formula & space group & theory & shortest distance from Cr to its first shell of neighbours [Å] & longest distance from Cr to its first shell of neighbours [Å] \\
\hline
Cr3SnO8 & C2/m & DFT (LDA) & 1.861 & 1.931 \\
CuCo2CrO4 & C2/m & DFT-PBEsol & 1.881 & 1.881 \\
copper(I) chromite & C2/m & DFT-PBEsol & 1.971 & 1.973 \\
Ta4NbCr3C4 & Pm & DFT-r2SCAN & 1.998 & 2.029 \\